First-principles data

Q: What does r²SCAN+D3(BJ)-ATM give for Sc$_{5}$SeP$_{4}$ (space group R$\bar{3}$m)?
A: The average volume per atom is 18.9 Å³/atom.

Task: estimate the PBEsol result for Al$_{7}$Pd$_{2}$Y$_{3}$ (space group R$\bar{3}$m) (+1% strain applied along the [0001] axis).
Answer: average volume per atom 18.6 Å³/atom

Task: estimate the r²SCAN result for Sc$_{2}$SbSe (space group R$\bar{3}$m).
Answer: average volume per atom 22.9 Å³/atom

Q: What does r²SCAN give for Mo$_{2}$Nb$_{2}$CN$_{2}$ (space group Imm2)?
A: The average volume per atom is 11.6 Å³/atom.

Task: estimate the r²SCAN result for PbMgBa$_{6}$O$_{2}$ (space group Fm$\bar{3}$m) (+2% biaxial strain parallel to (001)).
Answer: electronic density of states near the Fermi level (within about 0.2 eV) 0.868 states/eV per atom, ΔE vs. the undeformed cell 3.794 meV per atom and average in-plane normal stress (+ tensile, − compressive) 0.874 GPa

Task: estimate the BLYP+D3 result for carbon dioxide (space group R$\bar{3}$c).
Answer: softest optical mode frequency at q = 0 (negative if unstable) 47.80 cm⁻¹

Task: estimate the PBEsol result for CuScGaTe4 (space group P222).
Answer: average volume per atom 30.6 Å³/atom

Task: estimate the MACE-MPA-0+D3(BJ) (machine-learned potential) result for La$_{3}$AsS$_{3}$ (space group P2$_{1}$/m) (+1.6% strain applied along the [001] axis).
Answer: average volume per atom 28.2 Å³/atom

Q: What does MACE-MPA-0 (machine-learned potential) give for GaAl$_{2}$Fe$_{9}$ (space group C2/c)?
A: The transverse elastic wave velocity in the polycrystal is 3.069 km/s and the Debye temperature from elastic constants is 445.5 K.

Task: estimate the HSE06 result for ordered NaSe$_{0.5}$S$_{0.5}$ (space group P6$_{3}$mc) (-1.6% biaxial strain parallel to (10$\bar{1}$0)).
Answer: length of lattice vector c 10.35 angstrom, mass density 2.794 g/cm³, ⟨d$_{NN}$⟩ 2.592 angstrom, shortest S–neighbor distance in the first coordination shell 2.281 angstrom, maximum distance from S to its first-shell neighbors 2.281 angstrom and strain along the (10$\bar{1}$0) plane normal 1.017 %

Task: estimate the GLLB-SC result for CH$_{4}$N$_{2}$Se (space group P4/nmm) (under an applied pressure of 0.5 GPa).
Answer: hole effective mass m$_{h}$* harmonically averaged over directions 1.952 m_0

Q: What does r²SCAN give for rock salt sodium chloride (+1.5% biaxial strain parallel to (110))?
A: The theoretical E$_{gap}$ is 5.94 eV.
Experimentally, unstrained NaCl (Fm-3m) has a band gap of 8.97 eV.

Q: What does r²SCAN+rVV10 give for YAuSTe (space group R-3m)?
A: The average volume per atom is 26.6 Å³/atom.

Q: What does SCAN give for Ru$_{3}$VNbSi$_{2}$ (space group R3m) (+3% biaxial strain parallel to (0001)) (remark: doubtful: the gap is so narrow that the bands may be crossed or inverted)?
A: The theoretical lowest direct band-gap energy E$_{dir}$ is 0.723 eV.

Task: estimate the HSE06 result for SnLa$_{4}$Se$_{3}$ (space group I4/mmm) (-2.25% strain applied along the [110] axis).
Answer: theoretical E$_{gap}$ 0.00 eV

Q: What does r²SCAN+D3(BJ)-ATM+SOC give for Al$_{3}$Ga$_{3}$InSb$_{7}$ (space group R3m) (remark: doubtful: it includes the strain energy of another functional's geometry)?
A: The E$_{form}$ is -0.21 eV/atom.